Simulation summary

Ba$_2$ZnO$_2$BrCl [Cm] | DFT (PBEsol) | electron effective mass: 0.41 m0
KH4WNS4 [I-4] | rev-vdW-DF2 | electron effective mass: 0.96 m0
CaSc$_2$SnO$_6$ [R3] | r2SCAN meta-GGA | electron effective mass: 0.59 m0
SrMgTe$_2$ [R$\bar{3}$m] | rMGGAC | electron effective mass: 0.39 m0